First-principles data

At the DFT-HSE06 level, Mg₃Pt₂Au (P4/mmm) ((110) plane strained biaxially by -1.5%) shows a volume of 15.9 A^3/atom.
According to DFT-r2SCAN, Al₂In₂N₂PAs (P1) has a highest Γ-point phonon frequency of the simulation cell of 676.3 1/cm and an energy of mixing ΔE_mix (reference states: In₄N₂PAs and Al₄N₂PAs, both in space group I4̄) of -14.62 meV per atom.
At the DFT-r2SCAN level, EuAs₂O₄I (P4/mmm) shows a min. optical phonon freq. at Γ (imag. as negative) of -264.0 1/cm.
At the DFT-r2SCAN level, CsIrTe₂ (R3̄m) shows a volume of 31.0 A^3/atom.
According to PET-OMat-S (machine-learned potential), LuZnPO (R3̄m) has an elastic stiffness coefficient c44 of 57.50 GPa, a Poisson's ratio ν_H in the Hill approximation of 0.268, a longitudinal sound speed in the polycrystalline material of 4.941 km/s, an isotropic aggregate V_S of 2.780 km/s and a θ_D from elastic constants of 366.0 K.
According to DFT-PBEsol, Cs₂SeI₄ (I4/mmm) has an electron band mass of 0.51 m₀.
According to DFT-HSE06, Y₆BiO₁₂ (R3̄) has a DOS within ~0.4 eV of E_F of 0.469 states/eV per atom.
According to BEEF-vdW, ordered Cd₀.₇₅Zn₀.₂₅S₀.₁₂₅Se₀.₈₇₅ (P3m1) ((0001) plane strained biaxially by +4.5%, remaining dimensions unchanged) has a strain energy of 29.95 meV per atom and an average in-plane normal stress (+ tensile, − compressive) of 3.624 GPa.
At the DFT (LDA) level, Sr2Zn3Al (P-6m2) shows a formation energy from the elements of -0.21 eV per atom.
According to PET-MAD-S 1.6 (machine-learned potential), Hf₈Rh₂AgAu (I4/mmm) ((110) plane strained biaxially by -3%) (remark: without LO-TO splitting) has a highest-frequency Γ mode without LO–TO splitting of 175 1/cm.
According to r²SCAN+SOC, Ir₂ZnGa (P4/mmm) has a DOS within ~0.2 eV of E_F of 0.232 states/eV per atom and a mean Fermi velocity ⟨v_F⟩ of 9.060 10⁵ m/s.
According to DFT-HSE06, ordered GaP₀.₆Sb₀.₄ (R3m) (remark: doubtful: the gap is so narrow that the bands may be inverted) has a hole effective mass (harmonic mean over directions) of 0.172 m₀.
At the PBEsol+D3(BJ) level, Al2SiSe (I-42d) (on the lattice of Al2SiTe) shows a computed min. direct gap of 1.212 eV.
According to DFT-r2SCAN, NaIrF₆ (R3̄) (uniaxial [11̄00] strain of -1.5%) has a total magnetic moment per atom of 0.25 μB per atom.
At the PET-MAD-S 1.6 (machine-learned potential) level, CsRbLiInH₆ (P3m1) ((0001) plane strained biaxially by -0.8%) shows a strain energy of 0.297 meV per atom and an average in-plane normal stress (+ tensile, − compressive) of -0.357 GPa.
At the PET-MAD-S 1.6 (machine-learned potential) level, Y₃GaSe₂ (C2/m) shows a volume of 25.0 A^3/atom.